Calculated properties

| Compound | Symmetry | Case | Theory | Result |
|---|---|---|---|---|
| (1 1 0)-oriented tetragonal TiTa₂ surface | #139 | thickness t = 13.9 Å | hybrid DFT (HSE06) | vacuum work function 4.79 eV |
| hexagonal Zr₅AlC₂ | #187 | Pb-on-Al substitution (Pb_Al), on 1 of 4 sublattice sites | DFT-PBEsol | N(E) within ~0.4 eV of EF 0.556 states/eV per atom |
| tetragonal Ca₂Cu₄ZnGa₃ | #115 | neutral Cu-on-Ga antisite (Cu_Ga) (5-fold site), supercell size: 30 atoms | DFT-PBEsol | N(E) within ~0.4 eV of EF 0.465 states/eV per atom |
| SrCa3Pd4Cu2Ge6 | Cm | - | vdW-DF2 | N(E) within ~0.4 eV of EF 0.550 states/eV per atom |